First-principles data

Q: What does DFT (PBEsol) give for ScInAl2O6 (space group R3) (-2% biaxial strain in the (0001) plane)?
A: The strain normal to the (0001) plane is 1.597 %.

Task: estimate the DFT (PBEsol) result for PdNi (space group No. 166) ((0001) in-plane biaxial strain of -1%).
Answer: strain normal to the (0001) plane 0.750 %

Q: What does DFT (PBE) give for ordered Si0.5Ge0.5 (space group No. 164) ((0001) in-plane biaxial strain of +4.5%)?
A: The strain normal to the (0001) plane is -1.100 %.

Task: estimate the r2SCAN meta-GGA result for V3MoO6 (space group R3) (+2.4% biaxial strain in the (0001) plane).
Answer: strain normal to the (0001) plane -2.957 %

Q: What does DFT (PBEsol) give for Co11Pd3 (space group No. 156) ((0001) in-plane biaxial strain of -1.2%)?
A: The strain normal to the (0001) plane is 0.755 %.

Q: What does PBE+D3(BJ) give for ZrReS4 (space group No. 187) ((0001) in-plane biaxial strain of -1%)?
A: The strain normal to the (0001) plane is 0.176 %.

Q: What does r2SCAN meta-GGA give for δ-MoN (space group No. 186) ((0001) in-plane biaxial strain of +0.75%)?
A: The strain normal to the (0001) plane is -0.452 %.

Q: What does DFT (PBEsol) give for ordered Ga0.5Al0.5P0.5Sb0.5 (space group No. 156) ((0001) in-plane biaxial strain of +2%)?
A: The strain normal to the (0001) plane is -0.855 %.

Q: What does PBE+D3(BJ) give for HfZrTiTe6 (space group P3m1) (-0.75% biaxial strain in the (0001) plane)?
A: The strain normal to the (0001) plane is 0.423 %.

Task: estimate the DFT (PBEsol) result for ordered Sn0.25Si0.25Ge0.5 (space group No. 156) ((0001) in-plane biaxial strain of +1.5%).
Answer: strain normal to the (0001) plane -0.470 %

Q: What does r²SCAN+D3(BJ) give for ordered Hf0.6Zr0.4S0.6Se1.4 (space group No. 156) ((0001) in-plane biaxial strain of -1.5%)?
A: The strain normal to the (0001) plane is 0.627 %.

Task: estimate the rev-vdW-DF2 result for ZrSnPtSe6 (space group No. 146) ((0001) in-plane biaxial strain of +1.6%).
Answer: strain normal to the (0001) plane -1.990 %

Task: estimate the DFT (PBEsol) result for W5Ge3 (space group No. 193) ((0001) in-plane biaxial strain of +1.5%).
Answer: strain normal to the (0001) plane -1.095 %

Task: estimate the DFT (PBEsol) result for ordered Sn0.2Si0.8 (space group No. 160) ((0001) in-plane biaxial strain of +1.5%).
Answer: strain normal to the (0001) plane -0.676 %

Task: estimate the DFT (PBEsol) result for ordered Ge1.5Si1.5N4 (space group No. 174) ((0001) in-plane biaxial strain of -2.25%).
Answer: strain normal to the (0001) plane 1.095 %

Q: What does PBE+D3(BJ) give for TiS2 (space group No. 164) ((0001) in-plane biaxial strain of +1.2%)?
A: The strain normal to the (0001) plane is -0.484 %.